We ran LDA on tetragonal LaRh2B2C (I4/mmm, tetragonal) and found that its energy of formation is -0.6 eV/atom.
When hexagonal TaW2ReP4 (P-6m2, hexagonal) is calculated with HSE06 (remark: doubtful: it includes the strain energy of another functional's geometry), the energy of formation is -0.5 eV/atom.
When VTi3 (Fm-3m) is calculated with LDA, the energy of formation is 0.1 eV/atom.
When rhombohedral La6MoS12 (R-3, rhombohedral) is calculated with PBEsol, the energy of formation is -1.8 eV/atom.
When hexagonal LiSnP (P63mc, hexagonal) is calculated with optPBE-vdW, the energy of formation is -0.1 eV/atom.
We ran PET-OMat-S (machine-learned potential) on orthorhombic WPt2Ni (Pmmm, orthorhombic) and found that its energy of formation is -0.2 eV/atom.
We ran PET-OMat-S (machine-learned potential) on rhombohedral Ag4SrSb2 (R-3m, rhombohedral) and found that its energy of formation is -0.3 eV/atom.
When In2IClBr4 (P1) is calculated with rVV10, the energy of formation is -1.1 eV/atom.
We ran LDA on trigonal CGeSi4 (P3m1, trigonal) (remark: doubtful: it includes the strain energy of another functional's geometry) and found that its energy of formation is 0.3 eV/atom.
When TlInTi2O7 (C2) is calculated with N12 (remark: doubtful: it includes the strain energy of another functional's geometry), the energy of formation is -2.1 eV/atom.
When Rh5Zn (Cmmm) is calculated with PET-OMAD-S (machine-learned potential), the energy of formation is -0.1 eV/atom.
We ran LDA on monoclinic Cd3HgSTe3 (Pm, monoclinic) (remark: doubtful: it includes the strain energy of another functional's geometry) and found that its energy of formation is -0.3 eV/atom.
We ran HSE06 on cubic Ti4BN3 (Pm-3m, cubic) and found that its energy of formation is -1.6 eV/atom.
When orthorhombic In2SbAsS6 (Pmn21, orthorhombic) is calculated with r²SCAN, the energy of formation is -0.5 eV/atom.
We ran r²SCAN on tetragonal NaBaP (P4/nmm, tetragonal) and found that its energy of formation is -1.0 eV/atom.
When orthorhombic Ge3Si2C3 (Fmm2, orthorhombic) is calculated with TM (remark: doubtful: the cell isn't fully relaxed), the energy of formation is 0.3 eV/atom.
We ran HSE06 on hexagonal Ni2InSn (P63/mmc, hexagonal) and found that its energy of formation is -0.2 eV/atom.
When triclinic MnCr2Se4 (P-1, triclinic) is calculated with SCAN+rVV10 (remark: doubtful: it includes the strain energy of another functional's geometry), the energy of formation is -0.8 eV/atom.
We ran r²SCAN on hexagonal NbPdGe (P-6m2, hexagonal) and found that its energy of formation is -0.4 eV/atom.
We ran r²SCAN on rhombohedral BeCdHg3S5 (R3m, rhombohedral) and found that its energy of formation is -0.5 eV/atom.
We ran r2SCAN+rVV10 on orthorhombic BeZnS2 (Pmc21, orthorhombic) (remark: doubtful: it includes the strain energy of another functional's geometry) and found that its energy of formation is -1.1 eV/atom.
When tetragonal IrPdNi2Si2 (P4mm, tetragonal) is calculated with LDA, the energy of formation is -0.7 eV/atom.
When tetragonal CuNiBi2In8 (I4/mmm, tetragonal) is calculated with MACE-MPA-0 (machine-learned potential), the energy of formation is 0.0 eV/atom.
We ran PBEsol on orthorhombic Rb3K3Te2F2 (Fmmm, orthorhombic) and found that its energy of formation is -1.7 eV/atom.
When W2MoB2 (P4/mbm) is calculated with PBEsol, the energy of formation is -0.4 eV/atom.
We ran MACE-MPA-0 (machine-learned potential) on monoclinic CaSnAs2O8 (C2/m, monoclinic) and found that its energy of formation is -1.9 eV/atom.
When MoCu4 (I4/mmm) is calculated with optB88-vdW (remark: doubtful: it includes the strain energy of another functional's geometry), the energy of formation is 0.1 eV/atom.
We ran r2SCAN+SOC on tetragonal PtLi2Cu4 (I4/mmm, tetragonal) and found that its energy of formation is -0.1 eV/atom.
When CaAg2In (Fm-3m) is calculated with r²SCAN, the energy of formation is -0.3 eV/atom.
When orthorhombic MoTi3CN (Amm2, orthorhombic) is calculated with SOGGA, the energy of formation is -0.9 eV/atom.
We ran SevenNet-l3i5 (machine-learned potential) on TaNb5N6 (R32) and found that its energy of formation is -1.1 eV/atom.
We ran PBEsol on trigonal Au2In2Sb (P-3m1, trigonal) and found that its energy of formation is -0.1 eV/atom.